Calculated properties

TeSe$_3$ (Im-3m, No. 229)
functional: PET-OMAD-S (machine-learned potential)
remark: doubtful: the cell and its end members may not have kept one structure
ΔH$_{mix}$ from the Pm-3m end members Te and Se: -8.739 meV atom⁻¹